First-principles data

compound	system	method	minimum Ce–O(H2O) bond distance [Å]	length of the longest cerium–water bond [Å]
[Ce(H2O)9]⁴⁺ ion in water	tricapped trigonal prismatic, singlet	B3LYP-D4/C-PCM with no outer waters	2.429	2.459